We ran ωB97X-D3(BJ) on the gas-phase silylation reaction ScCl$_{3}$ + Si$_{2}$H$_{6}$ → Sc(SiH$_{3}$)Cl$_{2}$ + SiH$_{3}$Cl and found that its length of the first reactant's scandium–chlorine bond undergoing reaction is 2.27 Å, its Mayer bond index for the Sc-Cl bond that reacts in the first reactant is 1.09, its first reactant's Hirshfeld charge on scandium is 0.70 e, its d(Si–Si) of the reacting bond in the second reactant is 2.33 Å, its second-reactant Si–Si Mayer bond order for the bond that reacts is 0.95 and its net atomic charge of the reacting Si in reactant 2 by Hirshfeld partitioning is 0.2 e.
We ran PBE0-D3(BJ) on gaseous ScCl3(OMe2) and found that its d(Sc-Cl), centre to ligand is 2.299 Å, its d(Sc-O), centre to ligand is 2.130 Å, its IAO atomic charge at the Sc centre is 1.25 e and its net atomic charge of the central scandium atom by Bader partitioning is 2.02 e.
When ScCl$_{3}$ + SiH$_{2}$ → Sc(SiH$_{2}$Cl)Cl$_{2}$ (insertion, gas phase) is calculated with ωB97X-D3(BJ) (remark: the bond is only partly broken in the product), the r_Sc–Cl (broken bond, product geometry) is 2.47 Å, the Mayer bond order of the broken Sc-Cl bond in the product is 0.55, the Sc–Si internuclear separation for the product's new bond is 2.62 Å, the Sc-Si Mayer BO (bond formed, product) is 0.74, the Si–Cl internuclear separation for the product's new bond is 2.26 Å and the Si-Cl Mayer BO (bond formed, product) is 0.71.
When the transition state of the gas-phase silylation ScCl3 + SiH4 → Sc(SiH3)Cl2 + HCl (singlet path) is calculated with ωB97X-D3(BJ), the breaking Sc–Cl bond length is 2.54 Å, the MBO of the breaking Sc–Cl bond is 0.48, the breaking H–Si bond length is 2.22 Å, the MBO of the breaking H–Si bond is 0.13, the length of the forming Sc–Si bond is 2.74 Å and the Mayer bond order of the developing scandium–silicon bond is 0.81.
When gaseous ScCl⁺ (doublet, cation of: scandium monochloride) is calculated with ωB97X-D3(BJ), the Sc–Cl distance is 2.222 Å.
When gaseous ScCl2I is calculated with PBE0-D3(BJ), the d(Sc-Cl), centre to ligand is 2.264 Å, the d(Sc-I), centre to ligand is 2.646 Å, the IAO atomic charge at the Sc centre is 1.25 e and the net atomic charge of the central scandium atom by Bader partitioning is 1.95 e.
We ran ωB97X-D3(BJ) on the gas-phase ligand exchange ScCl3 + Si2H6 → ScHCl2 + SiH3SiH2Cl and found that its length of the first reactant's scandium–chlorine bond undergoing reaction is 2.27 Å, its Mayer bond index for the Sc-Cl bond that reacts in the first reactant is 1.09, its first reactant's Hirshfeld charge on scandium is 0.70 e, its length of the reacting Si–H bond in the second reactant is 1.49 Å, its Si-H Mayer BO (reacting bond, reactant 2) is 0.95 and its net atomic charge of the reacting Si in reactant 2 by Hirshfeld partitioning is 0.2 e.
When the gas-phase conversion of ScCl$_{3}$ to Sc(HCOO)Cl$_{2}$ via protonolysis by HCOOH with release of HCl is calculated with ωB97X-D3(BJ), the length of the first reactant's scandium–chlorine bond undergoing reaction is 2.27 Å, the Mayer bond index for the Sc-Cl bond that reacts in the first reactant is 1.09, the first reactant's Hirshfeld charge on scandium is 0.70 e, the length of the reacting H–O bond in the second reactant is 0.97 Å and the H-O Mayer BO (reacting bond, reactant 2) is 0.95.
We ran ωB97X-D3(BJ) on the exchange reaction ScCl$_{3}$(g) + SiH$_{2}$I$_{2}$(g) → ScCl$_{2}$I(g) + SiH$_{2}$ClI(g) and found that its length of the first reactant's scandium–chlorine bond undergoing reaction is 2.27 Å, its Mayer bond index for the Sc-Cl bond that reacts in the first reactant is 1.09, its first reactant's Hirshfeld charge on scandium is 0.70 e, its length of the reacting Si–I bond in the second reactant is 2.41 Å, its Si-I Mayer BO (reacting bond, reactant 2) is 1.18 and its Hirshfeld charge on Si in the second reactant is 0.24 e.
When the encounter complex for gas-phase conversion of ScCl$_{3}$ and SiH$_{2}$Cl$_{2}$ into ScHCl$_{2}$ and SiHCl$_{3}$ by ligand exchange (singlet state) is calculated with ωB97X-D3(BJ), the Sc–Cl distance (bond broken in the reaction) is 2.30 Å, the Mayer bond order of the Sc–Cl bond broken in the reaction is 0.97, the Si–H distance (bond broken in the reaction) is 1.47 Å, the Mayer bond order of the Si–H bond broken in the reaction is 0.94, the scandium–hydrogen distance for the bond that the reaction forms is 3.30 Å and the Mayer bond order (MBO) of the Sc–H bond created during the reaction is 0.00.
When the initial complex formed by ScCl$_{3}$ and SiHCl$_{3}$ en route to Sc(SiCl$_{3}$)Cl$_{2}$ and HCl via gas-phase silylation (singlet state) is calculated with ωB97X-D3(BJ), the Sc–Cl distance (bond broken in the reaction) is 2.30 Å, the Mayer bond order of the Sc–Cl bond broken in the reaction is 0.99, the H–Si distance (bond broken in the reaction) is 1.46 Å, the Mayer bond order of the H–Si bond broken in the reaction is 0.95, the scandium–silicon distance for the bond that the reaction forms is 3.67 Å and the Mayer bond order (MBO) of the Sc–Si bond created during the reaction is 0.00.
We ran ωB97X-D3(BJ) on the gas-phase abstraction ScCl3 + H → ScCl2 + HCl and found that its length of the first reactant's scandium–chlorine bond undergoing reaction is 2.27 Å, its Mayer bond index for the Sc-Cl bond that reacts in the first reactant is 1.09 and its first reactant's Hirshfeld charge on scandium is 0.70 e.